First-principles data

bare Cu(100) as against amorphous SiO₂ with 4.1 × 10¹⁴ OH/cm², initial uptake of HfCl4 after the inhibitor (dimethylamino)trimethylsilane (100 Pa; a layer with a one-molecule gap in each cell wherever it stays), precursor at 10 Pa by transition-state theory on rev-vdW-DF2//r²SCAN+rVV10 (no better than guessing on published processes) (remark: this method missed its lab check on sticking probabilities; first steps on ideal surfaces, not a film's selectivity; one patch of a glass that a learned potential made; the limits are for a further step that takes 1 s or no time; the slab has a lower form; this approach missed its lab check on selectivity; uptake on Cu(100) is rough; uptake on SiO2 may be too high) → lower limit of log_10[R_uptake(Cu(100))/R_uptake(SiO₂)] at 150 °C -3.4, lower limit of log_10[R_uptake(Cu(100))/R_uptake(SiO₂)] at 250 °C -5.0, upper bound for the uptake rate on Cu(100) relative to that on SiO₂, as log10, at 150 °C 3.1, upper bound for the uptake rate on Cu(100) relative to that on SiO₂, as log10, at 250 °C 3.4
gaseous [(ZnF2)2]⁻, doublet, rearranged, anion of: zinc difluoride dimer by ωB97X-D3(BJ) → lowest Zn Hirshfeld atomic charge 0.13 e, maximum Hirshfeld partial charge among the Zn atoms 0.47 e, lowest F Hirshfeld atomic charge -0.46 e, maximum Hirshfeld partial charge among the F atoms -0.38 e, lowest Hirshfeld spin population among the zinc atoms 0.01, highest Hirshfeld-partitioned spin population at a single Zn center 0.89
P(OEt)3 adsorbed on hydroxylated α-Al2O3(0001), with 15.3 bridging OH per nm², coverage 0.73 per nm², intact by r²SCAN+rVV10 (remark: not checked against measurements) → E_slab+ads − E_slab − E_ads,free -1.05 eV
the gas-phase dissociative ionization e⁻ + ScCl2(OMe) → ScCl(OMe)⁺ + Cl + 2 e⁻ by CCSD(T)//ωB97X-D3(BJ) (remark: not checked against measurements) → thermochemical threshold Eth(0 K) 11.68 eV
the reaction CH3CNHCH3* → CH3CNHCH2* + H* on Ru(0001) by optB88-vdW//rev-vdW-DF2 (remark: not checked against measurements) → reaction energy with each species adsorbed separately 0.05 eV
Mo (110), bare, reaction MeSO3H → O3SMe* + H* (by O-H scission; MeSO3H = methanesulfonic acid), 1.12 nm² cell, gas at 10 Pa by transition-state theory on rev-vdW-DF2//r²SCAN+rVV10 (remark: this method missed its lab check on sticking probabilities; a lower, reacted state exists; an upper limit; no saddle was found) → log10 γ (γ = reaction probability per collision) at 250 °C 0.0
Cu on B's site in free-standing monolayer h-BN by HSE06 (remark: depends on the cell's size; a lower bound, as the guest's own compounds aren't counted; not checked against measurements) → formation energy at q = 0 under boron-rich conditions with face-centered cubic copper as the Cu source 7.79 eV, formation energy at q = 0 under nitrogen-rich conditions with face-centered cubic copper as the Cu source 5.12 eV
aqueous conversion of [Cu(HO2)3(H2O)]⁻ (square planar, doublet, ligand bound by 3 O, protonated at O ×3) to [Cu(HO2)2(H2O2)(OH)(H2O)]⁻ (square pyramidal, doublet, ligand bound by 2 O and 1 OH, protonated at O ×3 and coordinated O), balanced by liquid water; ligand, in any protonation state: peroxide by r²SCAN-D4/SMD//B3LYP-D4 with no outer waters (remark: not checked against measurements) → ΔG°(25 °C) 22.4 kJ/mol
gas-phase dissociation SiF2(OiPr) → SiF2 + OiPr by PBE0-D3(BJ)//ωB97X-D3(BJ) (remark: not checked against measurements) → ΔE_diss(0 K) 2.93 eV
Ir (space group Fm-3m), cleavage on the (310) plane, cut between atomic planes 0.61 Å apart by r²SCAN → normal traction Tn at rigid opening δ = 0.15 Å 26.1 GPa, normal traction Tn at rigid opening δ = 0.3 Å 38.9 GPa, normal traction Tn at rigid opening δ = 0.45 Å 43.2 GPa, normal traction Tn at rigid opening δ = 0.51 Å 43.5 GPa, normal traction Tn at rigid opening δ = 0.6 Å 42.9 GPa, normal traction Tn at rigid opening δ = 0.8 Å 39.4 GPa
a-InGaZnO (In:Ga:Zn = 5:1:6), O atom (neighbours Zn at 1.91 Å (which has 3 O), Zn at 1.97 Å (4 O), Zn at 2.03 Å (4 O), Zn at 2.07 Å (4 O); 2.57 Å from the defect) at an O vacancy holding one H (charge -1; as H on metal; the missing O was bonded to 1 In, 1 Ga and 2 Zn; nearest metals Zn at 2.0 Å, In at 2.1 Å, Zn at 2.3 Å, Ga at 2.4 Å and Zn at 2.9 Å) by HSE06 on r²SCAN geometries (remark: such values missed their lab check; a learned potential made the glass; it may ionize in a larger cell; metals trap two of the electrons, and in HSE06 such forms are almost never as stable as charge +1; the sign means little, as η is near 1) → ¹⁷O NMR quadrupolar coupling parameter C_Q 1.63 MHz, EFG asymmetry parameter η 0.98
gas-phase dissociative ionization e⁻ + TaCl4(OSiMe3) → TaCl4⁺ + OSiMe3 + 2 e⁻ by PBE0-D3(BJ)//ωB97X-D3(BJ) (remark: not checked against measurements) → thermochemical threshold Eth(0 K) 11.96 eV
amorphous InGaZnO4 of low density (5.53 g/cm³), Zn atom (bonded to 5 O at 1.92 to 2.24 Å), defect-free, quenched sample 6 by HSE06 on r²SCAN geometries (remark: such values missed their lab check; a learned potential made the glass) → ⁶⁷Zn NQCC (C_Q) -24.7 MHz
layer of adsorbed CH₃ on Si-terminated hexagonal MoSi₂(10-11), 1.07 nm² cell by rev-vdW-DF2 (remark: not checked against measurements; the surface itself rearranges; at best metastable in rev-vdW-DF2; may be far too high, as forms that rebuild the surface were set aside) → mean adsorption energy per adsorbate at 13.1 per nm² (negative values mean binding) -1.60 eV
Zr in place of one Co atom 3.8 Å below the Si-terminated CoSi2(111) surface, Zr relaxes off the site by rev-vdW-DF2 (remark: this method missed its lab check on pure metals; the thin clean slab is slightly more stable with its upper planes slid; a host atom moved far off its site) → substitution energy of Zr for Co relative to solid Zr and ferromagnetic bulk Co 1.86 eV
tetragonal (P42/nmc) Hf0.5Zr0.5O2 with Ba on 6.25% of the cation sites and compensating vacancies on 3.12% of the O sites, clamped to the polar phase's (001) plane at -2% biaxial strain, in its own lowest orientation, one quasi-random Hf15Zr15Ba2O62 cell by r²SCAN+rVV10 (remark: not checked against measurements; the tetragonal cell is distorted, and is tetragonal only on average) → mean high-frequency relative permittivity 4.84